Simulation summary

r2SCAN meta-GGA run on diamond cubic Si, nitrogen–sulfur defect pair (Nᵢ–S_Si), q = +1 (remark: such values missed their lab check; one k-point can split like atoms by about 0.3 eV; the frozen core may make Si's shifts 10 to 20% too large) finished: defect-induced change in the 2p binding energy of one silicon atom 1.2 Å from the center of the defect (initial-state model, relative to the perfect crystal) = 0.47 eV, defect-induced change in the 2p binding energy of one silicon atom 1.8 Å from the center of the defect (initial-state model, relative to the perfect crystal) = 0.09 eV, initial-state Si 2p BE shift vs. the perfect crystal (avg. of 2 atoms, 3.0 Å from defect center) = 0.14 eV, mean Si 2p BE shift vs. defect-free bulk in the initial-state approximation (2 atoms 3.4 Å from the defect centre, lower-valued of 2 groups at this distance) = 0.05 eV, silicon 2p initial-state chemical shift in binding energy, referenced to the perfect lattice and averaged over the 2 atoms in the higher-valued of 2 distinct sets lying 3.4 Å from the centre of the defect = 1.23 eV, defect-induced change in the 2p binding energy of one silicon atom 4.0 Å from the center of the defect (initial-state model, relative to the perfect crystal) = 0.23 eV